Computed values

C6H5Cu2N5 (space group P21/c) / r2SCAN+rVV10 / 3d orbital population per Cu atom (occupied states): 9.6 / centroid of the occupied Cu 3d PDOS (E_VBM = 0): -1.55 eV / 2p orbital population per C atom (occupied states): 2.5 / centroid of the occupied C 2p PDOS (E_VBM = 0): -5.69 eV / 2p orbital population per N atom (occupied states): 3.6 / centroid of the occupied N 2p PDOS (E_VBM = 0): -5.42 eV
CdSrCsBr5 (space group C2/c) / r2SCAN+rVV10 / hole effective mass at 17° from the normal to the ab plane: 2.7 m_0 / effective mass of holes in the b direction: 5.5 m_0 / hole effective mass at 17 degrees from the crystallographic a direction: 8.1 m_0
In4Pd2MgCa (space group Amm2) / r²SCAN / 4d orbital population per Pd atom (occupied states): 9.4 / mean energy of the filled palladium 4d states measured from the Fermi level: -3.35 eV / 5s orbital population per In atom (occupied states): 1.2 / mean energy of the filled indium 5s states measured from the Fermi level: -5.81 eV / 5p orbital population per In atom (occupied states): 2.4 / mean energy of the filled indium 5p states measured from the Fermi level: -2.91 eV
CsKPo (space group Pnma) / r2SCAN+rVV10 / size of the K NMR quadrupolar coupling CQ: 0.728 MHz / highest-frequency K NQR line: 0.376 MHz / Po-site Vzz: 3.02 ×10²¹ V/m² / Po-site field-gradient asymmetry parameter: 0.00
ZrNp2Tl2Se6 (space group C2/m) / r2SCAN+rVV10 / 6s orbital population per Tl atom (occupied states): 1.9 / centroid of the occupied Tl 6s PDOS (E_VBM = 0): -5.29 eV / 6p orbital population per Tl atom (occupied states): 0.9 / 6d orbital population per Np atom (occupied states): 2.0 / 5f orbital population per Np atom (occupied states): 4.2 / centroid of the occupied Np 5f PDOS (E_VBM = 0): -0.89 eV
Ni5Co4 (space group I4/mmm) / r²SCAN / average interband contribution to Im(ε) in the 800–2500 nm range: 47
Co3Mn3Sn2O16 (space group Cm) / r2SCAN+U / 3d orbital population per Co atom (occupied states): 6.9 / centroid of the occupied Co 3d PDOS (E_VBM = 0): -3.28 eV / 3d orbital population per Mn atom (occupied states): 4.8 / centroid of the occupied Mn 3d PDOS (E_VBM = 0): -3.66 eV / 5s orbital population per Sn atom (occupied states): 0.6 / centroid of the occupied Sn 5s PDOS (E_VBM = 0): -6.46 eV
GaCo5Y2B2 (space group P4/mbm) / r²SCAN / ΔHf: -0.27 eV per atom